HfTiF₆ in R3̄m, No. 166 was studied in r²SCAN+U, where its spacing between the uppermost valence band and the next one of like spin equals 0.00 eV.
Within r²SCAN, Sr₂Pd₄Zn₃Ga in P4̄m2, No. 115 is found to have a per-atom electron population of the occupied Pd(4d) states of 9.6, an E_F-referenced center of mass of the occupied Pd 4d partial DOS of -3.18 eV, a per-atom electron population of the occupied Zn(3d) states of 10, an E_F-referenced center of mass of the occupied Zn 3d partial DOS of -7.34 eV, a per-atom electron population of the occupied Ga(4s) states of 1.5 and an E_F-referenced center of mass of the occupied Ga 4s partial DOS of -6.28 eV.
Within r²SCAN, BaRh(BO3)2 in R-3 is found to have a bulk modulus B_0 of 113 GPa.
PbWF₅ in C2/c, No. 15 was studied in HSE06, where its theoretical direct band gap equals 2.66 eV.
HgInAlTe₄ in I4̄, No. 82 was studied in r²SCAN+rVV10, where its theoretical direct band gap equals 1.42 eV and its theoretical fundamental gap including spin–orbit effects equals 1.16 eV.
C₁₂H₁₃CsO₉ in P1̄, No. 2 was studied in r²SCAN+rVV10 shifted to the HSE06 gap, where its refractive index at 589 nm in a direction 8° from the b axis equals 1.64, its principal refractive index at 589 nm (18° from a) equals 1.67 and its refractive index (589 nm, 32° from c) equals 1.69.
Within r²SCAN, Ba₂Zn₄AlGe₃ in P4̄m2, No. 115 (remark: metallic, and in good metals electrons carry most of the heat) is found to have a B/G of 1.73, a longitudinal speed of sound of 4.20 km/s, a transverse acoustic velocity of 2.40 km/s, a mean sound speed of 2.67 km/s, a Debye temp. of 285 K and a theoretical minimum κ_L of 0.65 W m⁻¹ K⁻¹.
Within r²SCAN, MAB phase Mn2AlB2 in Cmmm is found to have a Drude plasma frequency of 3.74 eV, a square root of the mean-square Fermi velocity of 3.78 ×10⁵ m/s, a ρ_0 × λ of 14.0 ×10⁻¹⁶ Ω m², a ħω_p,min of 3.48 eV, a highest plasma frequency ω_p in any direction of 3.95 eV and a product of resistivity and electron mean free path along the most favourable axis of 13.0 ×10⁻¹⁶ Ω m².
CuSeCl in Cmce, No. 64 was studied in HSE06, where its magnitude of the largest Cu magnetic moment within atomic spheres equals 0.33 μB and its magnitude of the largest Se magnetic moment within atomic spheres equals 0.17 μB.
Within r²SCAN, Ca3Au4In in R-3m is found to have a L* of 86, a color coordinate a* of 1, a b* (CIELAB color) of 5 and a CIELAB chroma of 5.
Within r²SCAN+U+rVV10, Cs₂VBr₄ in I4/mmm, No. 139 is found to have a net magnetization of 0.0 Bohr magnetons per atom.
Mg₈RuIr₂ in Immm, No. 71 was studied in r²SCAN, where its mean atoms-in-molecules (AIM) basin volume for Mg equals 6.5 Å³, its mean atoms-in-molecules (AIM) basin volume for Ru equals 48.5 Å³ and its mean atoms-in-molecules (AIM) basin volume for Ir equals 45.6 Å³.